Within PET-OMat-S (machine-learned potential), Ge3 Si2 Zr1 (P3m1, no. 156) is found to have a lowest optical phonon at the zone centre (negative if imaginary) of -25.80 cm⁻¹.